1. OH-terminated amorphous HfO2 (6.7 OH nm⁻²), (cyclopentadienyl)tris(dimethylamido)hafnium adsorbed on a full inhibitor layer of butylamine (bound by BuNH2 + OH* → C4H10N* + H2O; 4.2 per nm²), 1.19 nm² cell: transition-state theory on HSE06-D3(BJ)//r2SCAN+rVV10 (remark: not checked against measurements; one patch of a glass that a learned potential made; with estimated vibrations) molecular desorption activation energy from the local Arrhenius slope at 250 °C 0.73 eV, log10 of the molecular desorption rate constant in s⁻¹ at 150 °C 10.4, log10 of the molecular desorption rate constant in s⁻¹ at 250 °C 12.1
2. bare Ru(0001) surface, bis(ethylcyclopentadienyl)ruthenium adsorbed on a full inhibitor layer of pyridine (bound by pyridine → pyridine*; 2.5 per nm²), 1.57 nm² cell: transition-state theory on optB88-vdW//r2SCAN+rVV10 (remark: not checked against measurements; with estimated vibrations) molecular desorption activation energy from the local Arrhenius slope at 250 °C 0.95 eV, log10 of the molecular desorption rate constant in s⁻¹ at 150 °C 6.9, log10 of the molecular desorption rate constant in s⁻¹ at 250 °C 9.1, log10 of the molecular desorption rate constant in s⁻¹ at 350 °C 10.5
3. bare W(110) surface, benzenethiol adsorbed, 1.13 nm² cell: transition-state theory on rev-vdW-DF2//r2SCAN+rVV10 (remark: this method missed its lab check on desorption) molecular desorption activation energy from the local Arrhenius slope at 250 °C 3.39 eV, log10 of the molecular desorption rate constant in s⁻¹ at 150 °C -20.3, log10 of the molecular desorption rate constant in s⁻¹ at 250 °C -12.6, log10 of the molecular desorption rate constant in s⁻¹ at 350 °C -7.3, log10 of the molecular desorption rate constant in s⁻¹ at 450 °C -3.6
4. OH-terminated amorphous Al2O3 (7.2 OH nm⁻²), Mo(CO)6 adsorbed on a full inhibitor layer of butyl(dimethylamino)dimethylsilane (bound by SiMe2(nBu)(NMe2) + H* → SiC6H15* + C2H7N; 2.7 per nm²), 1.11 nm² cell: transition-state theory on r2SCAN+rVV10 (remark: not checked against measurements; one patch of a glass that a learned potential made; the slab has a lower form; with estimated vibrations) molecular desorption activation energy from the local Arrhenius slope at 250 °C 0.37 eV, log10 A (s⁻¹), molecular desorption, 250 °C 16.4, log10 of the molecular desorption rate constant in s⁻¹ at 150 °C 12.0, log10 of the molecular desorption rate constant in s⁻¹ at 250 °C 12.9
5. OH-terminated amorphous SiO2 (4.1 OH nm⁻²), bis(cyclopentadienyl)dimethylhafnium adsorbed on a full inhibitor layer of butylphosphonic acid (bound by BuPO3H2 + OH* → PC4H10O3* + H2O; 3.4 per nm²), less one molecule per cell,, 1.45 nm² cell: transition-state theory on ωB97M-V//r2SCAN+rVV10 (remark: not checked against measurements; one patch of a glass that a learned potential made; the slab has a lower form; with estimated vibrations) molecular desorption activation energy from the local Arrhenius slope at 250 °C 0.81 eV, log10 of the molecular desorption rate constant in s⁻¹ at 150 °C 8.1, log10 of the molecular desorption rate constant in s⁻¹ at 250 °C 9.9, log10 of the molecular desorption rate constant in s⁻¹ at 350 °C 11.2
6. NH2/NH-terminated amorphous Si3N4 (4.3 NH2/nm², 4.3 NH/nm²), MoOF4 adsorbed, 1.16 nm² cell: transition-state theory on optB88-vdW//r2SCAN+rVV10 (remark: not checked against measurements; an electron probably moves on adsorption; one patch of a glass that a learned potential made; the slab has a lower form) molecular desorption activation energy from the local Arrhenius slope at 250 °C 1.41 eV, log10 of the molecular desorption rate constant in s⁻¹ at 150 °C 0.3, log10 of the molecular desorption rate constant in s⁻¹ at 250 °C 3.5, log10 of the molecular desorption rate constant in s⁻¹ at 350 °C 5.7, log10 of the molecular desorption rate constant in s⁻¹ at 450 °C 7.2
7. OH-terminated amorphous TiO2 (4.1 OH nm⁻²), tetrakis(dimethylamido)hafnium adsorbed on a full inhibitor layer of trimethoxy(propyl)silane (bound by Si(nPr)(OMe)3 + H* → SiC5H13O2* + CH4O; 2.0 per nm²), less one molecule per cell,, 1.46 nm² cell: transition-state theory on HSE06-D3(BJ)//r2SCAN+rVV10 (remark: not checked against measurements; one patch of a glass that a learned potential made; with estimated vibrations) molecular desorption activation energy from the local Arrhenius slope at 250 °C 0.98 eV, log10 of the molecular desorption rate constant in s⁻¹ at 150 °C 7.5, log10 of the molecular desorption rate constant in s⁻¹ at 250 °C 9.7, log10 of the molecular desorption rate constant in s⁻¹ at 350 °C 11.2
8. bare Mo(110) surface, MoOCl4 adsorbed on a full inhibitor layer of bis(dimethylamino)dimethylsilane (bound by SiMe2(NMe2)2 → SiC6H17N2* + ½ H2; 2.0 per nm²), 1.54 nm² cell: transition-state theory on r2SCAN+rVV10 (remark: not checked against measurements; the adsorbed precursor is ionized, so this holds only at about one per cell; with estimated vibrations) molecular desorption activation energy from the local Arrhenius slope at 400 °C 2.86 eV, log10 A (s⁻¹), molecular desorption, 400 °C 16.6, log10 of the molecular desorption rate constant in s⁻¹ at 250 °C -11.0, log10 of the molecular desorption rate constant in s⁻¹ at 400 °C -4.9, log10 of the molecular desorption rate constant in s⁻¹ at 550 °C -1.0
9. bare TiN(100), MoO2Cl2 adsorbed on a full inhibitor layer of butanal (bound by butanal → C4H7O* + ½ H2; 5.6 per nm²), less one molecule per cell,, 1.78 nm² cell: transition-state theory on r2SCAN+rVV10 (remark: not checked against measurements; with estimated vibrations) molecular desorption activation energy from the local Arrhenius slope at 400 °C 2.11 eV, log10 A (s⁻¹), molecular desorption, 400 °C 19.1, log10 of the molecular desorption rate constant in s⁻¹ at 250 °C -1.3, log10 of the molecular desorption rate constant in s⁻¹ at 400 °C 3.3, log10 of the molecular desorption rate constant in s⁻¹ at 550 °C 6.2